Sb_Si (next to 3 Ge and 1 Si) in Si5Ge3 (space group P-43m, #215) (20% Sb substitution) was studied in DFT-PBEsol, where its unit cell dimension a equals 5.656 Å, its average nearest-neighbor distance at the 4-coordinate dopant site equals 2.634 Å and its lattice volume change on a per-atom basis equals 8.089 %. S substituting for Se in TlSe (space group I4/mcm) (1 in 16) was studied in DFT (LDA), where its unit cell dimension a equals 7.816 Å, its c-axis lattice parameter equals 6.880 Å, its average nearest-neighbor distance at the 2-coordinate dopant site equals 2.568 Å and its lattice volume change on a per-atom basis equals -0.445 %.